Calculated properties

At the HSE level, a Ga-site vacancy near the interface of Al2O3 on GaAs(001) terminated by Ga (3.2 Å into the GaAs from interface 1, the upper cation-terminated (001) face of GaAs against Al2O3, at a site bonded to 4 As) (remark: one site in one model; a metastable level; includes a wider rearrangement of the stack; the defect moves or rebonds away from this site; not converged with the cell's size; this method missed its lab check; includes rebonding) shows a Franck–Condon (vertical) charge transition level, +2 → +1, above the GaAs valence band edge of 0.77 eV, an E(q = +1, geometry of q = +2) − E(q = +1, relaxed geometry) of 0.64 eV and a ΔQ = (Σ m_i ΔR_i²)^½ between charge states +2 and +1 of 10.4 amu^½ Å.
According to HSE, HfO2/GaAs(110) interface with a nearby oxygen vacancy (3.2 Å into the amorphous HfO2 from interface 1, the upper (110) face of GaAs against HfO2, at a site bonded to 4 Hf) (remark: one site in one model; this method missed its lab check) has a Franck–Condon (vertical) charge transition level, +1 → 0, above the GaAs valence band edge of 1.39 eV, an E(q = 0, geometry of q = +1) − E(q = 0, relaxed geometry) of 0.95 eV, a Franck–Condon (vertical) charge transition level, 0 → +1, above the GaAs valence band edge of -0.46 eV, an E(q = +1, geometry of q = 0) − E(q = +1, relaxed geometry) of 0.90 eV and a ΔQ = (Σ m_i ΔR_i²)^½ between charge states +1 and 0 of 5.4 amu^½ Å.